formula & case & theory & remark & energy released on binding a free F atom, with the defect in charge state +1 both before and after [eV] \\
\hline
an O vacancy with added F near the interface of amorphous SiO2 on amorphous InGaZnO4 & 3.3 Å into the amorphous InGaZnO4 from interface 1 & hybrid DFT (HSE06) & one site in one model; includes a wider rearrangement of the stack; not checked against measurements & 5.18 \\